SF4 on α-cristobalite SiO2(101) with 2.4 trimethylsiloxy and 2.4 OH groups per nm², coverage 0.61 per nm², reacted: split into CH3SF3 (with CH3 from the surface, unbound) and F (on Si), 1 S-F bond opened
functional: ωB97M-V//r2SCAN+rVV10
remark: not checked against measurements; one of several forms of this termination; other products may be lower
reactive chemisorption energy, gas-phase reference (negative = exothermic): -2.51 eV

O interstitial in amorphous InGaZnO4, at a site where it rests at charge 0 as a peroxide ion, with O bonded to Ga at 1.86 Å, and O bonded to Zn at 2.01 Å, In at 2.15 Å
functional: HSE06
remark: a learned potential made the glass; not checked against measurements, and a related check on crystals missed; a single hole may be bound too weakly; one site in one model
(0/-1) acceptor level below the conduction band: 0.50 eV
(-1/-2) double acceptor level below the conduction band: 1.37 eV
(0/-1) acceptor level above the valence band: 2.07 eV
(-1/-2) double acceptor level above the valence band: 1.20 eV

amorphous HfO2 with 6.7 OH/nm², reaction HfCl4 → HfCl3* + Cl* at a full inhibitor layer of hexanethiol (bound by HexSH + OH* → C6H13S* + H2O; 4.2 per nm²), less one molecule per cell,, 1.19 nm² periodic slab model
functional: r2SCAN+rVV10
remark: not checked against measurements; an unconfirmed saddle; one patch of a glass that a learned potential made
saddle-point energy relative to the isolated reactants: -0.87 eV
E_a from the adsorbed state: 1.05 eV
ΔE‡ shift of the TS level by the inhibitor (inhibited − uninhibited, best site on each): 1.40 eV